Formula & Symmetry & System & Functional & Computed E$_g$ (direct) [eV] & Energy relative to the unstrained structure [meV per atom] & Mean in-plane stress (negative in compression) [GPa] \\
\hline
K2ZnGeCl6 & R3 & +1.5% biaxial strain in the (10-10) plane & B3LYP & 5.259 & 0.535 & 0.162 \\